Simulation summary

crystal & symmetry & system & method & result \\
\hline
Y$_6$CuAl$_2$ & P4$_2$/mnm & - & DFT (r2SCAN) & unscreened Drude plasma energy 1.89 eV; minimum unscreened ħω_p over polarizations 1.44 eV; lowest-energy plasmon 12.51 eV; Q$_{LSP}$ (−ε′/ε″) at 633 nm 0.13; α$_s$ (opaque sample) 43 %; VLT (10 nm film) 30 % \\
Y$_2$RuCu$_3$Ga$_4$ & P$\bar{4}$m2 & Ru-99 Moessbauer spectrometry & DFT (r2SCAN) & Ru IS vs. Ru metal -0.38 mm/s; Ru quadrupole coupling constant -0.22 mm/s; V$_{zz}$(Ru) -2.78 ×10²¹ V/m²; η$_Q$(Ru) 0.00 \\
Ba$_2$AgAu$_3$Bi$_4$ & P$\bar{4}$m2 & - & r2SCAN+rVV10 & interband ε$_2$ at 0.5 eV 16; interband ε$_2$ at 0.75 eV 20; interband ε$_2$ at 1 eV 18; interband ε$_2$ at 1.25 eV 19; interband ε$_2$ at 1.5 eV 18; interband ε$_2$ at 2 eV 18 \\
Rb2RuCl2F4 & C2/m & - & r2SCAN+rVV10 & mean atoms-in-molecules (AIM) charge on Rb 0.90 e; mean atoms-in-molecules (AIM) charge on Ru 1.94 e; mean atoms-in-molecules (AIM) charge on Cl -0.53 e; mean atoms-in-molecules (AIM) charge on F -0.67 e \\
Rb$_3$AsCl$_6$ & P2$_1$/c & - & r2SCAN+rVV10 & formation energy -1.7 eV per atom \\
Mo$_8$Cr & I4/mmm & - & DFT (r2SCAN) & shear modulus G 124 GPa; elastic modulus 318 GPa; Poisson ratio 0.28; calculated density 9.90 g/cm3; bulk modulus (K) 245 GPa; universal anisotropy 0.31 \\
Li$_2$HgNiF$_6$ & P2$_1$/c & - & r2SCAN+U & E above hull 53 meV atom⁻¹; calculated density 5.67 g/cm3; formation energy with SOC -2.395 eV per atom \\
Ca4Se3S & P4/mmm & - & r2SCAN+rVV10 & B/G 1.44; speed of sound (longitudinal) 5.50 km s⁻¹; transverse speed of sound 3.30 km s⁻¹; Debye sound velocity v$_D$ 3.65 km s⁻¹; Debye temp. 372 K; lower limit of lattice thermal conductivity 0.79 W/m·K \\
Zn$_3$MnCr$_8$Te$_{16}$ & R3m & - & r2SCAN+rVV10 & V$_{zz}$(Mn) -0.12 ×10²¹ V/m²; η$_Q$(Mn) 0.00; magnitude of e²qQ/h at the Mn site 0.992 MHz; highest Mn NQR frequency 0.298 MHz \\
CaSn(PO$_4$)$_2$ & C2/c & - & DFT (r2SCAN) & elastic stiffness C46 16.9 GPa \\
AuZr$_4$S$_8$ & F$\bar{4}$3m & - & DFT (r2SCAN) & interband ε$_2$ at 0.5 eV 1.8; interband ε$_2$ at 0.75 eV 0.52; interband ε$_2$ at 1 eV 1.1; interband ε$_2$ at 1.25 eV 1.9; interband ε$_2$ at 1.5 eV 1.6; interband ε$_2$ at 2 eV 4.0 \\
Ti$_2$Bi & Cmcm & - & DFT (r2SCAN) & ⟨V$_{Bader}$⟩(Ti) 14.7 Å3; ⟨V$_{Bader}$⟩(Bi) 29.6 Å3 \\
Ag2IrF7 & C2/c & - & r2SCAN + SOC & VB spin splitting 0.00 meV; coefficient α of the SOC-induced valence-band spin splitting 0.00 eV Å; spin-orbit-induced spin splitting in the conduction band 0.00 meV; spin-splitting coefficient α$_{CB}$ 0.00 eV Å \\
AuSbPo & C2/c & - & r2SCAN+rVV10 & 5d orbital population per Au atom (occupied states) 9.6; centroid of the occupied Au 5d PDOS (E$_F$ = 0) -4.77 eV; 5s orbital population per Sb atom (occupied states) 1.9; centroid of the occupied Sb 5s PDOS (E$_F$ = 0) -9.11 eV; 5p orbital population per Sb atom (occupied states) 3.2; centroid of the occupied Sb 5p PDOS (E$_F$ = 0) -3.21 eV \\
La3Fe8B6 & Fmmm & - & DFT (r2SCAN) & ⟨V$_{Bader}$⟩(La) 19.2 Å3; ⟨V$_{Bader}$⟩(Fe) 11.9 Å3; ⟨V$_{Bader}$⟩(B) 10.8 Å3 \\
Ti$_2$WGa & P4/mmm & - & DFT (r2SCAN) & reflectance at a wavelength of 450 nm 55 %; reflectance at a wavelength of 550 nm 51 %; reflectance at a wavelength of 633 nm 54 %; reflectance at a wavelength of 650 nm 55 % \\
CoAuS$_2$ & R$\bar{3}$m & - & r2SCAN shifted to the HSE06 gap & computed onset energy in excess of the band gap E$_g$ 1.41 eV; lowest photon energy with direct absorption coefficient α$_{dir}$ ≥ 10 μm⁻¹ 2.75 eV; α$_{dir}$(589 nm) 0.00 per μm; theoretical maximum power conversion efficiency of a 0.5 μm thick solar cell from direct absorption 3.4 % \\
Rb$_2$KRuO$_4$ & C2 & - & DFT (r2SCAN) & E(VB) − E(VB−1) in the spin channel of the valence-band maximum 0.23 eV \\
TlCaMoCl$_6$ & P$\bar{3}$1c & - & r2SCAN+U+rVV10 & magnetic moment per atom 0.0 μB per atom \\
Na(H2)(SH) & Pmc21 & - & r2SCAN+rVV10 & electron band mass 0.66 m_e \\
Au$_8$Zn$_2$Sn & C2/m & - & DFT (r2SCAN) & 5p orbital population per Sn atom (occupied states) 2.9; centroid of the occupied Sn 5p PDOS (E$_F$ = 0) -4.11 eV \\
Ca3CeNp2P6 & C2/m & - & DFT (r2SCAN) & magnitude of the Np spin magnetic moment with spin-orbit coupling 2.97 μ_B; total m$_s$ (with SOC) 5.75 μB per formula unit \\
Nd$_3$MnBi$_5$ & P6$_3$/mcm & - & r2SCAN+rVV10 & bulk modulus K 60 GPa \\
Cs$_3$Ag$_2$HgCl$_9$ & P$\bar{3}$m1 & - & r2SCAN+rVV10 & reflectance at a wavelength of 450 nm 5 %; reflectance at a wavelength of 550 nm 3 %; reflectance at a wavelength of 633 nm 3 %; reflectance at a wavelength of 650 nm 3 % \\